Simulation summary

At the r2SCAN ΔSCF on r2SCAN+rVV10 geometries level, an F atom (in F2N; bonded to N; F-N 1.44 Å) of reacted NF3 (split into F2N (on N) and F (on Hf)) on aminated m-HfO2(001) with 3.8 bridging NH2/nm² and 3.8 bridging OH/nm² (coverage 0.95 × 10¹⁴ cm⁻²) (remark: not checked against measurements; the surface is metastable, as it has a lower form; other products may be lower; less sure, as electrons probably drifted into a level that the hole pulls down) shows a core-level F 1s binding-energy shift (relative to F bonded to N in gaseous NF3) of -3.60 eV and a final-state (screening) part of the F 1s shift (relative to F bonded to N in gaseous NF3) of -2.07 eV.